DFT results

tetragonal Ti<sub>2</sub>FeGa (P4/mmm); r2SCAN; Ga 4p orbital occupancy per atom 2.6; E<sub>F</sub>-referenced center of mass of the occupied Ga 4p partial DOS -3.14 eV
rhombohedral Ti<sub>2</sub>BiS (R3m); r2SCAN; Ti 3d orbital occupancy per atom 3.1; E<sub>F</sub>-referenced center of mass of the occupied Ti 3d partial DOS -2.34 eV; Bi 6s orbital occupancy per atom 1.7; E<sub>F</sub>-referenced center of mass of the occupied Bi 6s partial DOS -11.59 eV; Bi 6p orbital occupancy per atom 3.6; E<sub>F</sub>-referenced center of mass of the occupied Bi 6p partial DOS -3.23 eV
monoclinic BaCu<sub>2</sub>F<sub>8</sub> (C2); r2SCAN; Ba 5p orbital occupancy per atom 6.0; occupied Ba 5p band center relative to the valence band maximum -9.55 eV; Cu 3d orbital occupancy per atom 8.8; occupied Cu 3d band center relative to the valence band maximum -2.49 eV; F 2p orbital occupancy per atom 5.6; occupied F 2p band center relative to the valence band maximum -2.66 eV
Ca3Au2Zn (P4/mmm); r2SCAN; Au 5d orbital occupancy per atom 9.9; E<sub>F</sub>-referenced center of mass of the occupied Au 5d partial DOS -4.69 eV; Zn 3d orbital occupancy per atom 10; E<sub>F</sub>-referenced center of mass of the occupied Zn 3d partial DOS -7.22 eV
cubic HfCo<sub>4</sub>Al (F-43m); r2SCAN; Hf 5d orbital occupancy per atom 3.3; E<sub>F</sub>-referenced center of mass of the occupied Hf 5d partial DOS -3.06 eV; Co 3d orbital occupancy per atom 7.8; E<sub>F</sub>-referenced center of mass of the occupied Co 3d partial DOS -2.65 eV; Al 3p orbital occupancy per atom 2.5; E<sub>F</sub>-referenced center of mass of the occupied Al 3p partial DOS -3.90 eV
C9H9BrN2O4 (P-1); r2SCAN+rVV10; C 2p orbital occupancy per atom 2.5; occupied C 2p band center relative to the valence band maximum -5.55 eV; H 1s orbital occupancy per atom 0.6; occupied H 1s band center relative to the valence band maximum -6.86 eV; O 2p orbital occupancy per atom 4.7; occupied O 2p band center relative to the valence band maximum -3.68 eV
rhombohedral Co<sub>4</sub>Ga<sub>3</sub>Ge (R3); r2SCAN; Ge 4s orbital occupancy per atom 1.3; E<sub>F</sub>-referenced center of mass of the occupied Ge 4s partial DOS -9.15 eV; Ge 4p orbital occupancy per atom 2.9; E<sub>F</sub>-referenced center of mass of the occupied Ge 4p partial DOS -4.34 eV
rhombohedral Cs<sub>4</sub>LaAc<sub>3</sub>S<sub>8</sub> (R-3m); r2SCAN+rVV10; Cs 5p orbital occupancy per atom 5.9; occupied Cs 5p band center relative to the valence band maximum -7.44 eV; La 5d orbital occupancy per atom 1.7; La 4f orbital occupancy per atom 0.2; occupied La 4f band center relative to the valence band maximum -0.42 eV; Ac 6d orbital occupancy per atom 1.7
tetragonal Sr<sub>5</sub>Ag<sub>4</sub>Zn (P4/mmm); r2SCAN; Ag 4d orbital occupancy per atom 9.9; E<sub>F</sub>-referenced center of mass of the occupied Ag 4d partial DOS -4.93 eV; Zn 3d orbital occupancy per atom 10; E<sub>F</sub>-referenced center of mass of the occupied Zn 3d partial DOS -7.18 eV
LaSeS (I4/mmm); r2SCAN; La 5d orbital occupancy per atom 1.7; La 4f orbital occupancy per atom 0.2; E<sub>F</sub>-referenced center of mass of the occupied La 4f partial DOS -2.66 eV; Se 4p orbital occupancy per atom 4.2; E<sub>F</sub>-referenced center of mass of the occupied Se 4p partial DOS -3.57 eV; S 3p orbital occupancy per atom 4.6
Ce3InC (Pm-3m); r2SCAN; Ce 5d orbital occupancy per atom 2.1; E<sub>F</sub>-referenced center of mass of the occupied Ce 5d partial DOS -1.76 eV; Ce 4f orbital occupancy per atom 1.1; E<sub>F</sub>-referenced center of mass of the occupied Ce 4f partial DOS -0.55 eV; In 5s orbital occupancy per atom 1.2; E<sub>F</sub>-referenced center of mass of the occupied In 5s partial DOS -5.11 eV
triclinic C<sub>14</sub>H<sub>11</sub>ClF<sub>3</sub>N (P-1); r2SCAN+rVV10; C 2p orbital occupancy per atom 2.7; occupied C 2p band center relative to the valence band maximum -5.19 eV; H 1s orbital occupancy per atom 0.7; occupied H 1s band center relative to the valence band maximum -6.14 eV; N 2p orbital occupancy per atom 3.5; occupied N 2p band center relative to the valence band maximum -6.94 eV